First-principles data

A Te–Cl defect pair (Te(Si)–Cl(i)) in Si (lowest-energy structure taken separately for each charge) was studied in DFT-HSE06 (remark: it may have changed its form), where its change in formation energy at -2% biaxial strain in the (001) plane in the most favourable orientation (charge +1, Fermi level at the valence band top) equals 512 meV. A Te–vacancy defect pair (Te(P)–V(Ga)) in Ga1 P1 (lowest-energy structure taken separately for each charge) was studied in DFT-HSE06 (remark: the spin is unsure; it may have changed its form; not checked against measurements), where its change in formation energy at -2% biaxial strain in the (001) plane in the most favourable orientation (charge 0) equals -80 meV.